First-principles data

Compound	System	Functional	Remark	O 1s BE shift (initial state only) vs. mean O BE of the defect-free film [eV]	Initial-state O 1s core-level binding energy shift relative to the same atom in the defect-free structure [eV]
a-InGaZnO₄ at a low density of 4.75 g/cm³	O atom (bonded to 1 In and 3 Zn; 3.18 Å from the defect) at interstitial H (charge -1; as a hydroxyl; nearest metals In at 2.5 Å, Zn at 2.6 Å, In at 2.8 Å, Zn at 2.8 Å and Zn at 2.8 Å)	r2SCAN	not checked against measurements; a learned potential made the glass; metals trap two of the electrons, and in HSE06 such forms are almost never as stable as charge +1; includes a lasting rearrangement of the glass; without the cell's charged background, about 0.2 eV higher per unit of positive charge; with the core hole its sign may differ	0.62	-0.15
a-In–Ga–Zn–O with cation ratio In:Ga:Zn = 10:1:1	O atom (bonded to 3 In and 1 Ga; 3.63 Å from the defect) at interstitial H (charge -1; as a hydroxyl; nearest metals Zn at 2.3 Å, Ga at 2.4 Å, In at 2.6 Å, In at 2.6 Å and In at 2.9 Å)	r2SCAN	not checked against measurements; a learned potential made the glass; it may ionize in a larger cell; metals trap two of the electrons, and in HSE06 such forms are almost never as stable as charge +1; includes a lasting rearrangement of the glass; without the cell's charged background, about 0.2 eV higher per unit of positive charge; with the core hole its sign may differ	0.18	0.40
amorphous In-Zn oxide (In:Zn = 1:3)	O atom (bonded to 4 Zn; 3.55 Å from the defect) at an O vacancy (charge +2; the missing O was bonded to 2 In and 2 Zn; nearest metals In at 2.2 Å, Zn at 2.5 Å, Zn at 2.5 Å, In at 2.7 Å and In at 3.2 Å)	r2SCAN	not checked against measurements; a learned potential made the glass; without the cell's charged background, about 0.2 eV higher per unit of positive charge; with the core hole its sign may differ	-0.09	-0.02